Calculated properties

NiAsO3 [P-31m] / HSE06, on the structure from r2SCAN+U, of the electrons alone, at long wavelengths / index of refraction 1.972 / optical birefringence 0.152